Simulation summary

Crystal; Symmetry; Functional; Exothermicity of the O2 uptake reaction [eV per molecule]
orthorhombic BaSbTe3; P2_12_12_1; HSEsol; 4.41